* polar Pca2₁ phase of ZrO2 with 3.12 cat.% La and 3.12 cat.% Nb, zero stress, single Zr30LaNbO64 SQS, lowest-energy unconstrained switching path found, 32 f.u. reversed: LDA (remark: not checked against measurements) energy barrier for polarization reversal 25.4 meV per formula unit
* wurtzite GaN with 12.5% Ca and 12.5% Zr on the cation sublattice, zero stress, single Ga36Ca6Zr6N48 SQS, homogeneous polarization switching via the nonpolar h-BN-like phase: LDA (remark: not checked against measurements) energy barrier for polarization reversal 259.4 meV per formula unit, E_reversed − E_initial (dopants fixed in place) -2.9 meV per formula unit, c-axis spontaneous polarization, half the polarization change on switching 119.6 μC/cm2
* aluminum-substituted HfO2 in the polar oIII phase (Pca2_1, 12.5 cat.% dopant aggregated on neighboring cation sites, compensated by V_O on 3.12% of the O sublattice), unclamped Hf28Al4O62 supercell, homogeneous polarization inversion that interconverts the polar and nonpolar layers: HSE06 on r2SCAN+rVV10 geometries (remark: not checked against measurements) energy barrier for polarization reversal 59.7 meV per formula unit
* Y-substituted wurtzite GaN (8.33% cation-site substitution), ε = -3% (biaxial), (0001) film, Ga44Y4N48 SQS supercell, collective wurtzite-to-wurtzite inversion via the layered-hexagonal geometry: PBEsol (remark: not checked against measurements) energy barrier for polarization reversal 584.0 meV per formula unit, E_reversed − E_initial (dopants fixed in place) 0.2 meV per formula unit
* polar orthorhombic (Pca21) ZrO2 with Ca on 3.12% of the cation sites and compensating vacancies on 1.56% of the O sites, ε = +2% (biaxial), (111) film, Zr31CaO63 SQS supercell, uniform P reversal along the tetragonal-mediated path: HSE06 on r2SCAN+rVV10 geometries (remark: not checked against measurements) energy barrier for polarization reversal 18.6 meV per formula unit
* polar Pca2₁ phase of ZrO2 with 6.25 cat.% Lu and 6.25 cat.% Nb, zero stress, single Zr28Lu2Nb2O64 SQS, lowest-energy unconstrained switching path found, 32 f.u. reversed: LDA (remark: not checked against measurements; its saddle is one of uniform reversal) energy barrier for polarization reversal 31.6 meV per formula unit
* polar orthorhombic (Pca21) Hf0.5Zr0.5O2 with Mg on 3.12% of the cation sites and compensating vacancies on 1.56% of the O sites, -3% biaxially strained (111) film, disorder represented by a single Zr16Hf15MgO63 SQS, concerted polarization flip, polar and spacer layers exchanging roles: PBEsol (remark: not checked against measurements) energy barrier for polarization reversal 34.0 meV per formula unit, E_reversed − E_initial (dopants fixed in place) 30.2 meV per formula unit, c-axis spontaneous polarization, half the polarization change on switching 52.8 μC/cm2
* wurtzite-type GaN with charge-balanced vacancy concentrations of 2.08% on the cation sublattice and 2.08% on the N sublattice, homogeneous ferroelectric switching via the layered hexagonal (h-BN-like) state, Ga47N47 supercell, zero external stress: r2SCAN (remark: not checked against measurements) energy barrier for polarization reversal 424.2 meV per formula unit, E_reversed − E_initial (dopants fixed in place) -0.1 meV per formula unit
* polar orthorhombic (Pca2_1) HfO2, La on 3.12% of cation sites, Gd on 3.12% of cation sites, compensating O vacancies on 1.56% of O sites, zero stress, single Hf30LaGdO63 SQS, lowest-energy unconstrained switching path found, 32 f.u. reversed: PBEsol (remark: not checked against measurements) energy barrier for polarization reversal 45.8 meV per formula unit
* Ga- and F-doped o-Hf0.5Zr0.5O2 (Pca2₁), Ga on 3.12% of cation sites and F on 1.56% of anion sites, zero stress, single Zr16Hf15GaO63F SQS, lowest-energy unconstrained switching path found, 32 f.u. reversed: PBEsol (remark: not checked against measurements; its saddle is one of uniform reversal) energy barrier for polarization reversal 47.6 meV per formula unit
* polar orthorhombic (Pca21) Hf0.5Zr0.5O2 with Sc on 6.25% of the cation sites and compensating vacancies on 1.56% of the O sites, 0% biaxially strained (111) film, disorder represented by a single Hf15Zr15Sc2O63 SQS, concerted polarization flip, polar and spacer layers exchanging roles: HSE06 on r2SCAN+rVV10 geometries (remark: not checked against measurements) energy barrier for polarization reversal 51.2 meV per formula unit
* Ge-doped polar orthorhombic Hf0.5Zr0.5O2 (Pca2₁) with Ge on 6.25% of cation sites, (111) film biaxially strained by 0%, one Hf15Zr15Ge2O64 SQS, P reversal in 32 f.u., lowest path found, path unconstrained: r2SCAN+rVV10 (remark: not checked against measurements; the saddle is unconfirmed) energy barrier for polarization reversal 16.4 meV per formula unit
* polar orthorhombic (Pca21) ZrO2 with Cd on 3.12% of the cation sites and compensating vacancies on 1.56% of the O sites, zero external stress, one special quasi-random Zr31CdO63 cell, domain-wall-free switching with interchange of the spacer and polar layers: LDA (remark: not checked against measurements) energy barrier for polarization reversal 40.0 meV per formula unit, E_reversed − E_initial (dopants fixed in place) 18.0 meV per formula unit, c-axis spontaneous polarization, half the polarization change on switching 52.6 μC/cm2
* Ge-doped polar orthorhombic ZrO2 (Pca2₁) with Ge on 6.25% of cation sites, -1% biaxially strained (001) film, disorder represented by a single Zr30Ge2O64 SQS, concerted polarization flip, polar and spacer layers exchanging roles: LDA (remark: not checked against measurements) energy barrier for polarization reversal 16.7 meV per formula unit, E_reversed − E_initial (dopants fixed in place) 0.0 meV per formula unit, c-axis spontaneous polarization, half the polarization change on switching 50.4 μC/cm2
* wurtzite GaN with 33.3% Zn and 16.7% Ta on the cation sublattice, zero stress, single Ga24Zn16Ta8N48 SQS, lowest-energy unconstrained switching path found, 48 f.u. reversed: LDA (remark: not checked against measurements) energy barrier for polarization reversal 58.6 meV per formula unit
* Y-substituted wurtzite Al0.83Sc0.17N (8.33% cation-site substitution), zero stress, single Al36Sc8Y4N48 SQS, homogeneous polarization switching via the nonpolar h-BN-like phase: r2SCAN+rVV10 (remark: not checked against measurements) energy barrier for polarization reversal 153.4 meV per formula unit, E_reversed − E_initial (dopants fixed in place) 4.1 meV per formula unit